Computed values

At the PET-OMat-S (machine-learned potential) level, LiMgBa<sub>6</sub> in I4/mmm, no. 139 shows a softest optical mode frequency at q = 0 (negative if unstable) of 39.38 cm^-1.
At the PET-OMat-S (machine-learned potential) level, AlGaCuAu in F-43m, no. 216 shows a softest optical mode frequency at q = 0 (negative if unstable) of 67.46 cm^-1.
At the PBEsol+D3(BJ) level, AgSrTeI in P4/nmm, no. 129 shows a softest optical mode frequency at q = 0 (negative if unstable) of 21.66 cm^-1.
At the PET-OMat-S (machine-learned potential) level, Ni<sub>2</sub>PdCo<sub>3</sub> in P2/m, no. 10 shows a softest optical mode frequency at q = 0 (negative if unstable) of 98.76 cm^-1.
According to optPBE-vdW, AlCuNiIr in Pmmm, no. 47 has a softest optical mode frequency at q = 0 (negative if unstable) of 114.5 cm^-1.
According to MACE-MPA-0 (machine-learned potential), Al<sub>4</sub>CuLaGe<sub>2</sub> in R-3m, no. 166 has a softest optical mode frequency at q = 0 (negative if unstable) of 63.80 cm^-1.
According to PBEsol, Al2Zr2TeSe in P4mm has a softest optical mode frequency at q = 0 (negative if unstable) of 55.03 cm^-1, a reflectance R at λ = 589 nm of 59.42 %, a RI at 589 nm of 2.762, a k at 589 nm of 3.616, a RI at 193 nm of 1.247 and a k at 193 nm of 2.597.
According to SevenNet-l3i5 (machine-learned potential), KHgNO3Cl2 in P63/mmc has a softest optical mode frequency at q = 0 (negative if unstable) of -44.56 cm^-1.
At the PBEsol level, InMg<sub>3</sub>N<sub>3</sub> in P6<sub>3</sub>/mmc, no. 194 shows a softest optical mode frequency at q = 0 (negative if unstable) of 23.24 cm^-1.
At the PBEsol level, C15 Pt<sub>2</sub>Ca shows a softest optical mode frequency at q = 0 (negative if unstable) of 71.17 cm^-1.
At the PBEsol level, Zr<sub>5</sub>C<sub>4</sub>O in R-3m, no. 166 shows a softest optical mode frequency at q = 0 (negative if unstable) of 89.96 cm^-1.
At the MACE-MPA-0 (machine-learned potential) level, Pb<sub>3</sub>MgSr<sub>2</sub> in Cm, no. 8 shows a softest optical mode frequency at q = 0 (negative if unstable) of 34.26 cm^-1.
At the PET-OMat-S+D3(BJ) (machine-learned potential) level, C<sub>2</sub>H<sub>12</sub>Ga<sub>2</sub>N<sub>2</sub> in P2<sub>1</sub>/c, no. 14 (8 GPa) shows a softest optical mode frequency at q = 0 (negative if unstable) of 63.51 cm^-1.
According to PET-OMat-S (machine-learned potential), AlNbRu2Co2 in Imm2 has a softest optical mode frequency at q = 0 (negative if unstable) of -70.72 cm^-1.
At the MACE-MPA-0 (machine-learned potential) level, Au<sub>3</sub>Pt<sub>3</sub>Mn<sub>2</sub> in Pmmm, no. 47 shows a softest optical mode frequency at q = 0 (negative if unstable) of 57.05 cm^-1.
At the PBEsol level, BiZnCs in P4/nmm, no. 129 shows a softest optical mode frequency at q = 0 (negative if unstable) of 32.01 cm^-1.
According to PBEsol, HfLaP<sub>2</sub> in R-3m, no. 166 has a softest optical mode frequency at q = 0 (negative if unstable) of 108.3 cm^-1.
According to SevenNet-l3i5 (machine-learned potential), Al<sub>2</sub>Ir<sub>2</sub>Fe<sub>2</sub>MnTi in P-4m2, no. 115 has a softest optical mode frequency at q = 0 (negative if unstable) of 89.14 cm^-1.
According to PBEsol, CdZr<sub>2</sub>N in Cmcm, no. 63 has a softest optical mode frequency at q = 0 (negative if unstable) of 64.06 cm^-1.
At the PBEsol level, YNiMn in Pmma shows a softest optical mode frequency at q = 0 (negative if unstable) of 98.03 cm^-1.
According to MACE-MPA-0 (machine-learned potential), Na<sub>3</sub>TaO<sub>4</sub> (sodium orthotantalate) in I-42m, no. 121 has a softest optical mode frequency at q = 0 (negative if unstable) of 142.6 cm^-1.
At the HSE06 level, LiZrPd2 in P63/mmc shows a softest optical mode frequency at q = 0 (negative if unstable) of 77.28 cm^-1.
At the HSE06 level, Zr<sub>2</sub>WHfSi<sub>4</sub> in Pmm2, no. 25 shows a softest optical mode frequency at q = 0 (negative if unstable) of 39.60 cm^-1.
At the EAM (force field) level, Pt<sub>12</sub>Mo in Im-3, no. 204 shows a softest optical mode frequency at q = 0 (negative if unstable) of 54.86 cm^-1.